{"formula": "interstitial H near the interface of Si3N4 with Al0.25Ga0.75N of either polarity", "case": "2.0 Å into the amorphous Si3N4 from interface 2, the N face, (000-1), of Al0.25Ga0.75N against Si3N4, bonded to 1 N at charge +1, bonded to 1 N at charge -1", "xc": "TASK", "remark": "one site in one model; a metastable level in HSE06; includes a wider rearrangement of the stack; the defect moves or rebonds away from this site; the H stays a proton, with its electrons on the stack's own atoms; not converged with the cell's size; the same calculation in HSE06 missed its lab check", "(0/-1) charge transition level above the VBM of Al0.25Ga0.75N [eV]": 0.82}
{"formula": "Se_N substitutional at an N dangling-bond site with two Ga and one Al neighbour, near a SiO2/polar-face Al0.25Ga0.75N interface", "case": "1.1 Å into the Al0.25Ga0.75N from interface 2, the N face, (000-1), of Al0.25Ga0.75N against SiO2", "xc": "TASK", "remark": "one site in one model; one charge is only metastable; the same calculation in HSE06 missed its lab check", "(+1/0) charge transition level above the VBM of Al0.25Ga0.75N [eV]": -0.27}
{"formula": "aluminum vacancy near the interface of (0001)-oriented Al0.25Ga0.75N with Al2O3", "case": "0.8 Å into the Al0.25Ga0.75N from interface 1, the Ga face, (0001), of Al0.25Ga0.75N against Al2O3, at a site bonded to 3 N + 1 O", "xc": "HSE06 hybrid DFT", "remark": "one site in one model; this method missed its lab check", "(-1/-2) charge transition level above the VBM of Al0.25Ga0.75N [eV]": 1.86, "E_CBM(Al0.25Ga0.75N) − ε(-1/-2) [eV]": 1.86, "(-1/-2) charge transition level above the VBM of amorphous Al2O3 [eV]": 2.08, "CTL (-1/-2) depth below the a-Al2O3 CBM [eV]": 3.36, "(-2/-3) charge transition level above the VBM of Al0.25Ga0.75N [eV]": 2.38, "E_CBM(Al0.25Ga0.75N) − ε(-2/-3) [eV]": 1.33}